DFT results

We ran DFT-PBEsol on a neutral C interstitial in Y4SnBi2 in I-42d (28-atom cell, from the pure elements) and found that its E_f is 1.25 eV.
When a (11-20) slab of Pt2PdSi4 (platinum palladium silicide) in R-3m, No. 166 (9.6 Å film) is calculated with DFT-r2SCAN, the density of states within about 0.2 eV of the Fermi energy is 0.271 states/eV per atom.
When a sheet of Bi3InSb2Te9 is calculated with DFT-PBEsol, the cell length a is 4.300 Å, the length of lattice vector b is 11.32 Å and the distance between the outermost atomic planes is 7.468 Å.
When TaV2W3 in P4/mmm is calculated with r2SCAN-L (remark: doubtful: it includes the strain energy of another functional's geometry), the E_f is -0.05 eV/atom.
We ran DFT-HSE06 on RbKZnSi (rubidium potassium zinc silicide) in Amm2, No. 38 and found that its computed electronic band gap is 0.82 eV.
When intermetallic Mn2FeAl3 in P4/mmm, No. 123 is calculated with DFT-PBEsol, the volume per atom is 12.1 Å³ per atom.
When SrNiGe2 (strontium nickel germanide) in Cmmm, No. 65 is calculated with DFT-r2SCAN, the density of states within about 0.2 eV of the Fermi energy is 0.469 states/eV per atom.
When the intermetallic IrCu3(11-20) surface in R-3m, No. 166 (7.8 Å film) is calculated with vdW-DF3-opt2, the electron work function is 4.78 eV.
When intermetallic Sc4NiCu3 in P4/mmm, No. 123 is calculated with PET-OMat-S (machine-learned potential), the C44 is 47.47 GPa, the Poisson's ratio (Voigt–Reuss–Hill average) is 0.327, the longitudinal wave speed c_L in a polycrystal is 5.121 km/s, the transverse elastic wave velocity in the polycrystal is 2.597 km/s and the Debye temperature from elastic wave velocities is 338.3 K.
We ran DFT-r2SCAN on a neutral P vacancy (next to 2 Al, 1 Ga and 1 P) in GaAlP2 in P2/m (48-atom cell) and found that its average outward displacement of the defect's nearest neighbors is -0.281 Å and its maximum host-atom displacement Δr_max is 0.469 Å.
When K3Rb5Pd4S4Se4 in P1 is calculated with MACE-MPA-0+D3(BJ) (machine-learned potential), the Voigt–Reuss–Hill shear modulus is 14.66 GPa, the polycrystalline Young's modulus (Hill) is 38.00 GPa, the frequency of the highest optical mode at Γ in the computed cell is 317.6 1/cm, the mixing energy relative to Rb2PdSSe and K2PdSSe in the Cm structure is 4.583 meV/atom, the Poisson's ratio (Voigt–Reuss–Hill average) is 0.296 and the longitudinal wave speed c_L in a polycrystal is 3.375 km/s.
We ran PET-OMat-S (machine-learned potential) on Mn substituting for Fe in WFe4Zn in F-43m (1 in 16) and found that its substitution energy is 0.01 eV.
When an Au substitutional on Mg in MgHfN2 (magnesium hafnium nitride) in I4_1/amd, No. 141 (1 in 8) is calculated with DFT-HSE06 (remark: doubtful), the total spin magnetic moment of the cell is 0.500 μB and the highest spin magnetic moment among all atomic sites is 0.189 μB.
When a neutral Ga vacancy (site 2 of 3) in InGa3PAs3 in R3m (32-atom cell, from the pure elements) is calculated with DFT-HSE06 (remark: doubtful: it includes the strain energy of another functional's geometry), the E_f is 4.74 eV.
When ordered Hf0.8Zr0.2S2 in P-3m1, No. 164 is calculated with DD-r2SCANH, the computed widest band gap in the vicinity of the Fermi level is 1.948 eV and the computed gap between the highest occupied and lowest unoccupied levels is 1.948 eV.
We ran DFT-PBEsol on the (010) surface of Ga3NPSb in Cm (5.6 Å film) and found that its valence band maximum below the vacuum level is 5.14 eV.